First-principles data

CSnPb2 (space group Pmn2_1)
functional: OFR2
remark: doubtful: it includes the strain energy of another functional's geometry
ΔHf: 0.73 eV per atom

MoBr4 (space group C2/m)
functional: TASK
largest on-site spin moment: 1.012 μB

(110)-oriented MgHg2SSe2 surface (space group Cmc2_1), 12.6 Å thick film
functional: HSE12
calculated Eg: 2.15 eV

Cs2GeCl5Br (space group I4mm), Te_Br center, 1 of 4 replaced
functional: DFT (r2SCAN)
M_tot per cell: 1 μB
largest on-site spin moment: 0.491 μB